We ran r2SCAN on orthorhombic RuCo<sub>4</sub>Ni (space group Amm2) (remark: doubtful: it includes the strain energy of another functional's geometry) and found that its heat of formation is 0.10 eV per atom.